Simulation summary

r2SCAN meta-GGA run on amorphous InGaZnO4, In atom (bonded to 6 O; 2.60 Å from the defect) at interstitial H (charge +1; as a hydroxyl; nearest metals In at 2.6 Å, In at 2.7 Å, Ga at 3.0 Å, Ga at 3.0 Å and Zn at 3.4 Å) (remark: such values missed their lab check, which had only other elements; a learned potential made the glass) finished: ¹¹⁵In quadrupolar coupling constant C_Q = -229 MHz, η (EFG) = 0.44